Simulation summary

The band of the torsion of OH bonded to Si (mixed with the Hf-C stretch of CH3 bonded to Hf; one mode per cell) at the reacting site after the step O-H* + Hf(MeCp)2Me(OMe) → O-Hf(MeCp)2Me* + MeOH on α-cristobalite SiO₂(101) surface with 4.9 single silanol groups per nm² (1.6 nm² cell) was studied in PBEsol (remark: such values missed their lab check in r2SCAN+rVV10; the product may have lower forms), where its harmonic vibrational frequency equals 519 cm⁻¹.

An In atom (bonded to 6 O; 3.89 Å from the defect) at an O vacancy holding one H (charge -1; as H on metal; the missing O was bonded to 2 In and 2 Zn; nearest metals Zn at 1.8 Å, In at 1.8 Å, Zn at 2.3 Å, In at 2.3 Å and Zn at 3.3 Å) in amorphous In-Zn oxide (In:Zn = 2:1) was studied in r2SCAN (remark: not checked against measurements; a learned potential made the glass; the structure isn't a minimum in HSE06; it may ionize in a larger cell; metals trap two of the electrons, and in HSE06 such forms are almost never as stable as charge +1; without the cell's charged background, about 0.2 eV higher per unit of positive charge; with the core hole its sign may differ), where its initial-state In 1s core-level shift (CLS) from the mean In binding energy in the defect-free film equals -0.10 eV and its defect-induced initial-state shift in the In 1s binding energy of the same atom equals 0.03 eV.

ZrO₂ in the polar orthorhombic Pca2_1 structure with Se substituted on 6.25% of the anion sites (stress-free, Zr32O60Se4 cell, uniform polarization reversal with oxygen crossing the cation planes, through Pbcm) was studied in LDA (remark: the same calculation in r2SCAN+rVV10 missed its lab check; real films switch at far lower fields), where its forward-switching intrinsic E_c, from the steepest gradient of the energy–polarization path equals 11.2 MV/cm and its intrinsic coercive field from the maximum slope of the switching path, backward equals 11.3 MV/cm.

The silicon-gallium pair (Si_Al–Ga_Al) in alpha-alumina (R3̄c, No. 167) (charge 0, spin 1/2, about C3 symmetry, nucleus: Al with 6 O at 1.83 to 2.00 Å, 3.77 Å from the atom with the most spin, mean of 3 alike) was studied in PBEsol on HSE06 geometries (remark: this charge is never the stable one), where its Voronoi spin population of the atom equals 0.002 electrons.

Within HSE06 on r2SCAN+rVV10 geometries, the polar Pca2₁ phase of HfO₂ with 6.25 cat.% Sc and compensating vacancies on 1.56% of O sites ((001) film at -1% biaxial strain, one quasi-random Hf30Sc2O63 cell, uniform polarization reversal with oxygen crossing the cation planes, through Pbcm) (remark: not checked against measurements) is found to have an energy barrier for polarization reversal of 185.9 meV per formula unit.

A Zr atom (bonded to 4 Cl, and to 2 N of the surface) of intact adsorbed ZrCl4 on β-Si₃N₄ (101̄0) facet functionalized with NH₂ at 4.5/nm² and NH at 4.5/nm² (coverage 0.76 per nm²) was studied in r2SCAN ΔSCF on r2SCAN+rVV10 geometries (remark: not checked against measurements; less sure for a transition metal in a compound), where its Zr 3d5/2 chemical shift referenced to the zirconium atom bonded to 4 Cl in the free ZrCl₄ molecule equals -3.11 eV, its Zr 3d5/2 XPS shift due to initial-state effects, relative to Zr with 4 bonded Cl neighbors in ZrCl₄ vapor equals -1.86 eV and its final-state contribution to the Zr 3d5/2 core-level shift relative to Zr bonded to 4 Cl in gas-phase ZrCl₄ equals -1.25 eV.

H-adatom-decorated Co_Mo in isolated 1L 2H-MoS₂ was studied in r2SCAN+rVV10, where its thermodynamically stable charge state with the Fermi level at mid-gap equals 0.00 e.

the short-circuited Ru(0001)/Pca2_1-Hf₀.₅Zr₀.₅O₂(111)/Ru(0001) heterostructure (6 cation planes thick, ordered alloy, hcp Ru strained to fit the film, abrupt single-domain model, polarization counted from cubic fluorite, polarized from bottom to top, with one added O atom just above cation plane 4 from the bottom (by its place in the cubic fluorite), one per 45 Å², neutral cell, planes counted from the interface that the polarization points away from) was studied in r2SCAN+rVV10 (remark: not checked against measurements; the added atom left the layer that it was put in), where its g(E_F) for cation layer 1 equals 0.080 per eV per cation, its g(E_F) for cation layer 2 equals 0.0047 per eV per cation, its g(E_F) for cation layer 3 equals 0.00021 per eV per cation, its g(E_F) for cation layer 4 equals 0.00024 per eV per cation, its g(E_F) for cation layer 5 equals 0.0033 per eV per cation and its g(E_F) for cation layer 6 equals 0.078 per eV per cation.

Within optB88-vdW//rev-vdW-DF2, SiH₃N(CH₃)₂* → SiH₂N(CH₃)₂* + H* on Cl-precovered, Si-terminated NiSi₂(111) (8.7 Cl/nm²) (1.15 nm² cell) (remark: the same calculation in rev-vdW-DF2 missed its lab check on clean surfaces' barriers; the surface itself rearranges; the layer rearranges into a higher form than its reference, and a lower one may exist; it binds differently on the clean surface) is found to have a transition-state destabilisation relative to the clean surface, both energies referenced to the gas (positive = less stable) of 1.56 eV.

the transition state for C diffusion into Mo(111) (1.9 C atoms/nm², between its most stable site up to 2.15 Å deep and that 2.15 to 4.3 Å deep) was studied in rev-vdW-DF2, where its frozen-host vibration frequency of the carbon atom for the softer of its two modes transverse to the path equals 608 cm⁻¹ and its C vibrational frequency (higher of two transverse modes, frozen lattice) equals 696 cm⁻¹.

Ar bound to the Co vacancy in CoAl (cobalt aluminide) (Pm3̄m, No. 221) (Ar next to 8 Al and 6 Co, including the vacancy's formation, Ar taken from Ar gas, removed Co referred to the pure element) was studied in PBEsol on rescaled r2SCAN geometries (remark: not checked against measurements; run without spin, though r2SCAN would give the crystal moments), where its solution energy without ZPE correction equals 8.74 eV and its dissolution energy with r2SCAN zero-point correction equals 8.78 eV.

The silicon-lanthanum pair (Si_Hf–La_Zr) in ordered Hf₀.₅Zr₀.₅O₂ (Pc, No. 7) (polar orthorhombic phase, Hf and Zr in alternate (001) planes, charge -1, atom: Si with 4 O at 1.65 to 1.70 Å, part of the defect) was studied in r2SCAN, where its ground-state q_Bader(Si) equals 3.18 e.